DFT results

amorphous-phase Ga₂O₃, Ga atom (bonded to 5 O; 2.81 Å from the defect) at an O vacancy holding one H (charge -1; as H on metal; the missing O was bonded to 3 Ga; nearest metals Ga at 1.4 Å, Ga at 1.7 Å, Ga at 2.1 Å, Ga at 3.1 Å and Ga at 3.5 Å) by r²SCAN (remark: such values missed their lab check; a learned potential made the glass; metals trap two of the electrons) -> NQCC C_Q for Ga-71 20.2 MHz, η_Q 0.82
amorphous GaZnO_x (Ga/Zn = 5/1), Ga atom (neighbours O at 1.87, 1.92 and 1.93 Å; H at 1.56 Å; nearest metal Ga at 3.04 Å; 1.56 Å from the defect) at an O vacancy with one H 2.9 Å away (charge -1; as H on metal; the missing O was bonded to 3 Ga; the metals nearest to the vacant site are Ga at 1.6 Å, Ga at 1.6 Å, Ga at 2.1 Å, Ga at 3.4 Å and Ga at 3.4 Å) by HSE06 on r2SCAN geometries (remark: such values missed their lab check; a learned potential made the glass; metals trap two of the electrons) -> NQCC C_Q for Ga-71 -29.1 MHz, η_Q 0.57